First-principles data

GaMe3 adsorbed on a free monolayer of WSe2 (associative (non-dissociative) adsorption at 0.66 nm⁻²) was studied in r²SCAN+rVV10 (remark: not checked against measurements), where its adsorption energy (negative if bound) equals -0.50 eV. the SiHF<sub>2</sub>-GeH<sub>3</sub> cluster model of SiGe at the second transition state of silicon–germanium bond scission by HF<sub>2</sub>⁻ in aqueous medium (3 further explicit waters, etchant at 1 mol/L, associative path; at this point: Si-F forms and H transfer) was studied in B3LYP-D4/C-PCM, where its Si-Ge distance (bond to the leaving group) equals 2.425 Å, its magnitude of the imaginary frequency equals 202 cm-1, its Si-F distance (forming bond) equals 2.275 Å and its angle between the forming bond and the bond to the leaving group equals 83 degrees.